Formula; Space group; System; Method; Mean outward shift of the defect site's first shell of neighbours [Å]; Largest shift of a host atom [Å]
CuIn5S4Se4; P-42m; point defect S_Se (q = 0), supercell size: 28 atoms; DFT (r2SCAN); -0.042; 0.048
WMn2Ga; Fm-3m; point defect V_Mn (q = 0), supercell size: 32 atoms; DFT (PBEsol); -0.078; 0.139